crystal	theory	remark	valence band discontinuity ΔE_v (positive if higher in the film) [eV]	conduction band discontinuity ΔE_c (positive if higher in the film) [eV]
monoclinic PaOBr₃(001) grown on rhombohedral RbDyS₂(10-14)	r2SCAN+rVV10 with HSE06 band edges	4f levels left out	-1.94	-2.28
Immm Na2PtO2(001) on P42/mnm SnO2(100), fit 2	r2SCAN+rVV10 with HSE06 band edges	-	1.02	1.35